DFT results

Within HSE, RuLu$_2$P (space group Amm2) is found to have an enthalpy of formation of -1.04 eV/atom.